First-principles data

With vdW-DF2, we obtain for Fe1 Ir7 (Fm-3m, cubic) (remark: not the ground state; doubtful) a mean density of states in a window of roughly ±0.2 eV centred on EF of 0.997 states/eV per atom.
Calculations on Ga1 Ir3 (P4/mmm, tetragonal) with SevenNet-l3i5 (machine-learned potential) yield a heat of formation of -0.14 eV atom⁻¹.
With SOGGA11, we obtain for S4 Se2 V3 (P3m1, trigonal) a net spin moment of 0.17 μB/atom.
With GGA-PBEsol, we obtain for CsSr2O6I (R-3) (remark: without LO-TO splitting) a highest-frequency Γ mode without LO–TO splitting of 697 cm^-1.